Computed values

the reaction Mo(PhEt)2* → Mo(PhEt)* + PhEt* on Mo(321) precovered with 5.4 CO per nm², 1.67 nm² cell, PhEt: ethylbenzene
functional: harmonic transition-state theory on optB88-vdW//rev-vdW-DF2
remark: the same calculation in rev-vdW-DF2 missed its lab check on clean surfaces' barriers; may be too fast, as any rise to the separated fragments isn't counted
log10 of the reaction probability per collision from the gas (300 °C, if the layer doesn't block it): 0.0

reaction Ru(acac)2(CO)2* → Ru(acac)(CO)2* + acac* on Ru(0001) precovered with 15.7 Zn per nm², 1.59 nm² cell, acac: acetylacetonate
functional: harmonic transition-state theory on RPBE//rev-vdW-DF2
remark: DFT didn't follow the whole path; may be too fast, as any rise to the separated fragments isn't counted
log10 of the reaction probability per collision from the gas (300 °C): -25.3